Computed values

crystal	case	method	remark	height above the adsorbate-free surface's top heavy atom [Å]
dried amorphous SiO2, with strained, exposed Si and 1.4 free OH per nm²	Cl atom (in Cl5Ta; bonded to Ta; Cl-Ta 2.26 Å) of reacted TaCl5 (inserted into a surface Si-O bond), coverage 0.69 per nm²	r2SCAN+rVV10	one small patch, and a learned potential made the glass; the surface is metastable, as it has a lower form; other products may be lower	-0.4